We ran r2SCAN+U+rVV10 on WI₃ in P6₃/mcm and found that its total magnetic moment per atom is 0.00 μB per atom.
We ran DFT-PBE on NdNi₂Si₂ in I4/mmm (remark: 4f moments left out) and found that its total magnetic moment per atom is 0.00 μB per atom.
When FeCoAs in P-62m is calculated with DFT-PBE, the total magnetic moment per atom is 0.73 μB per atom.
When CdAl₂GeN₄ in I4̄2m is calculated with DFT (r2SCAN), the total magnetic moment per atom is 0.00 μB per atom.
When ScCr₂N₃ in P3̄m1 is calculated with r2SCAN+rVV10, the total magnetic moment per atom is 0.00 μB per atom.
When Th2Co15Zn2 in R-3m is calculated with DFT (r2SCAN), the total magnetic moment per atom is 1.18 μB per atom.
When Ba₂CuPdO₄ in Amm2 is calculated with DFT (r2SCAN), the total magnetic moment per atom is 0.00 μB per atom.
When GdRh2S in Cmcm is calculated with DFT (r2SCAN), the total magnetic moment per atom is 0.00 μB per atom.
When Cu₂MnAl Heusler alloy in Fm3̄m is calculated with DFT-PBE, the total magnetic moment per atom is 0.88 μB per atom. In experiments on it, the saturation moment per atom is 1 μB (extrapolated to 0 K).
We ran r2SCAN+rVV10 on LiBaI₃ in Imma and found that its total magnetic moment per atom is 0.00 μB per atom.
We ran r2SCAN+rVV10 on ordered Ac₂Te₂.₅S₀.₅ in Pmc2₁ and found that its total magnetic moment per atom is 0.00 μB per atom.
We ran DFT (r2SCAN) on cubic Cs₂AgBiI₆ and found that its total magnetic moment per atom is 0.00 μB per atom.